| Compound | Case | Functional | Remark | Infrared band strength per cell for out-of-plane polarisation [km/mol] |
|---|---|---|---|---|
| (101)-oriented alpha-cristobalite SiO2 with 4.9 Q3 Si-OH surface sites per nm² | band of the O-H stretch of weakly hydrogen-bonded OH bonded to Si (the 2nd highest in wavenumber of 3 such; one mode per cell) at the reacting site after the step Hf-O-H* + TiCl4 → Hf-O-TiCl3* + HCl (earlier: HfCl4 binds at O-H and loses Cl as HCl, then H2O replaces the grafted group's Cl with OH, releasing HCl (three times)), simulation cell of 1.6 nm² | GGA-PBEsol | not checked against measurements; the product may have lower forms | 150 |